amorphous InGaZnO4 surface model (OH coverage = 6.9 nm⁻²), band of the O-H stretch of weakly hydrogen-bonded OH bonded to two Zn (one mode per cell) at the reacting site after the step O-H* + TiCl4 → O-TiCl3* + HCl, 1.2 nm² surface cell by r2SCAN+rVV10 (remark: such values missed their lab check in r2SCAN+rVV10; one small patch, and a learned potential made the glass; the product may have lower forms; rough for a hydrogen-bonded group) -> anharmonic frequency (Morse estimate) 3592 cm^-1
NH2/NH-terminated β-Si3N4(0001) (6.0 NH2 nm⁻², 6.0 NH nm⁻²), band of the symmetric N-H stretch of hydrogen-bonded NH2 bonded to Hf and Si (one mode per cell) at the reacting site before the step N-H* + N-HfCl3* → (N)2HfCl2* + HCl (earlier: HfCl4 binds at N-H and loses Cl as HCl), 1.5 nm² surface cell by r2SCAN+rVV10 (remark: such values missed their lab check in r2SCAN+rVV10; rough for a hydrogen-bonded group) -> anharmonic frequency (Morse estimate) 3209 cm^-1
hydroxylated (-111)-oriented monoclinic HfO2 surface with 2.3 × 10¹⁴ terminal and 2.3 × 10¹⁴ bridging OH per cm², band of the O-H stretch of hydrogen-bonded OH bonded to two Hf (the lower in wavenumber of 2 such; one mode per cell) at the reacting site after the step O-H* + MoF6 → O-MoF5* + HF, 1.3 nm² surface cell by r2SCAN+rVV10 (remark: such values missed their lab check in r2SCAN+rVV10; other bonds also changed, which the equation doesn't show; the product may have lower forms; rough for a hydrogen-bonded group) -> anharmonic frequency (Morse estimate) 2910 cm^-1
low-cristobalite SiO2(101) (single-silanol coverage: 4.9 nm⁻²), band of the O-H stretch of weakly hydrogen-bonded OH bonded to Si (one mode per cell) at the reacting site before the step O-SiMe3* + ZnEt2 → O-ZnEt* + SiMe3Et (earlier: SiMe3(NMe2) binds at O-H and loses NMe2 as HNMe2), 1.6 nm² surface cell by r2SCAN+rVV10 (remark: such values missed their lab check in r2SCAN+rVV10; rough for a hydrogen-bonded group) -> anharmonic frequency (Morse estimate) 3565 cm^-1
zinc-blende ZnS(110), with one H2S for each top Zn, a third of them split into SH and H, band of the less bonded S-H stretch of hydrogen-bonded SH2 bonded to Zn (the lower in wavenumber of 2 such; one mode per cell) at the reacting site after the step S-H* + SiMe3(NMe2) → S-SiMe3* + HNMe2, 1.2 nm² cell by r2SCAN+rVV10 (remark: the product may have lower forms; rough for a hydrogen-bonded group) -> anharmonic frequency (Morse estimate) 2217 cm^-1